Computed values

Task: estimate the DFT-r2SCAN result for Ba3Mg2Au4Ga2 (P-3m1).
Answer: unscreened plasma energy of free electrons 3.60 eV, least unscreened plasma energy over polarisations 3.10 eV, lowest plasmon 8.05 eV, plasmonic quality −ε1/ε2 at 633 nm 0.51, sunlight absorbed by an opaque piece 35 % and daylight through a 10 nm film 31 %

Task: estimate the DFT-r2SCAN result for Sc2Mg2PdPt2Zn (P-4m2).
Answer: unscreened plasma energy of free electrons 5.56 eV, lowest plasmon 12.44 eV, plasmonic quality −ε1/ε2 at 633 nm 1.3, sunlight absorbed by an opaque piece 31 %, daylight through a 10 nm film 50 % and width of hyperbolic range 0.00 eV

Q: What does DFT-r2SCAN give for La3Mg2Pd4 (C2/m)?
A: The unscreened plasma energy of free electrons is 3.19 eV, the least unscreened plasma energy over polarisations is 2.89 eV, the lowest plasmon is 10.64 eV, the plasmonic quality −ε1/ε2 at 633 nm is 0.30, the sunlight absorbed by an opaque piece is 41 % and the daylight through a 10 nm film is 36 %.

Q: What does r2SCAN+rVV10 give for SrCa2GaN (P4/mmm)?
A: The unscreened plasma energy of free electrons is 2.35 eV, the lowest plasmon is 6.66 eV, the sunlight absorbed by an opaque piece is 64 %, the daylight through a 10 nm film is 56 % and the mean interband ε2 from 800 to 2500 nm is 9.2.

Task: estimate the r2SCAN+rVV10 result for Y2SnTe (R-3m).
Answer: unscreened plasma energy of free electrons 2.22 eV, least unscreened plasma energy over polarisations 2.07 eV, lowest plasmon 14.62 eV, sunlight absorbed by an opaque piece 59 %, daylight through a 10 nm film 38 % and width of hyperbolic range 0.00 eV

Task: estimate the DFT-r2SCAN result for Sr2NiGa3Ge4 (P-4m2).
Answer: unscreened plasma energy of free electrons 4.48 eV, least unscreened plasma energy over polarisations 1.25 eV, lowest plasmon 13.82 eV, plasmonic quality −ε1/ε2 at 633 nm 0.19, sunlight absorbed by an opaque piece 39 % and daylight through a 10 nm film 28 %

Task: estimate the DFT-r2SCAN result for HfNb2Au (P4mm).
Answer: unscreened plasma energy of free electrons 4.57 eV, least unscreened plasma energy over polarisations 4.33 eV, lowest plasmon 13.76 eV, plasmonic quality −ε1/ε2 at 633 nm 0.25, sunlight absorbed by an opaque piece 37 % and daylight through a 10 nm film 22 %

Task: estimate the DFT-r2SCAN result for AlHf3N2 (P6_3/mmc).
Answer: unscreened plasma energy of free electrons 2.91 eV, least unscreened plasma energy over polarisations 2.60 eV, lowest plasmon 15.92 eV, plasmonic quality −ε1/ε2 at 633 nm 0.03, sunlight absorbed by an opaque piece 43 % and daylight through a 10 nm film 19 %